Simulation summary

La2NiPdC (P4/mmm) by r²SCAN => density of states at the Fermi level 0.44 per eV per atom
C14H12Cl2Te2 (C2/c) by HSE => computed energy band gap 2.91 eV
Mo2CrGe (P4_2/mmc) by r²SCAN => average Mo Bader charge 0.14 e, average Cr Bader charge 0.45 e, average Ge Bader charge -0.73 e
C8H30N4O12P4 (P-1) by r2SCAN+rVV10 shifted to the HSE06 gap => index of refraction at 589 nm along a principal axis tilted 29° from b 1.62, n(589 nm) at 21° from the a axis 1.63, refractive index at 46° from [001] at a wavelength of 589 nm 1.65